First-principles data

a-InGaZnO4 (low density, 5.53 g/cc), In atom (with a share of the trapped electrons; neighbours O at 2.18, 2.19, 2.20 and 2.22 Å; nearest metal In at 2.85 Å; 2.13 Å from the defect) at an O vacancy holding one H (charge -1; as H on metal; the missing O was bonded to 2 In and 1 Ga; nearest metals In at 1.9 Å, Ga at 1.9 Å, In at 2.1 Å, Zn at 3.9 Å and Zn at 3.9 Å) by r2SCAN (remark: such values missed their lab check, which had only other elements; a learned potential made the glass; metals trap two of the electrons, and in HSE06 such forms are almost never as stable as charge +1) => quadrupole coupling C_Q of ¹¹⁵In -235 MHz, field-gradient asymmetry η 0.88